crystal & symmetry & case & functional & remark & κ_lat at 300 K with boundary scattering (L = 20 nm) [W m⁻¹ K⁻¹] & κ_lat at 300 K with boundary scattering (L = 100 nm) [W m⁻¹ K⁻¹] & κ_lat at 300 K with boundary scattering (L = 1000 nm) [W m⁻¹ K⁻¹] \\
\hline
4H-silicon carbide & P63mc, hexagonal & Cl_{C} defect, 4H structure, h site of the C sublattice, defect charge +3, 1 × 10^20 defects per cm³, scattering by free carriers omitted, mean over directions & r2SCAN + T-matrix and Boltzmann transport & this method missed its lab check on dopants that give free carriers; the defect's scattering is probably a little low & 23.9 & 50.5 & 103 \\